Calculations on a C atom (bonded to 3 C, and to Pd of the surface) of intact adsorbed Ru(EtCp)2 on pristine palladium (111) substrate (areal coverage of 0.95 per square nanometer) with r2SCAN+rVV10 (remark: partly dissociated, with a bond stretched by over 18%) yield a smallest bonded C–C distance of 1.46 Å, a d_max(C–C) of 1.51 Å, an adsorbate–substrate bond distance d(C–Pd) of 2.17 Å and a height above the topmost non-hydrogen atom of the adsorbate-free surface of 2.4 Å.
With r2SCAN+rVV10, we obtain for a C atom (in C8H13Pt; bonded to 3 C) of reacted Pt(MeCp)Me3 (split into C8H13Pt (on Ta) and CH3 (on Ta)) on pristine tantalum (110) substrate (areal coverage of 0.81 per square nanometer) (remark: other products may be lower) a smallest bonded C–C distance of 1.37 Å, a d_max(C–C) of 1.48 Å and a height above the topmost non-hydrogen atom of the adsorbate-free surface of 3.1 Å.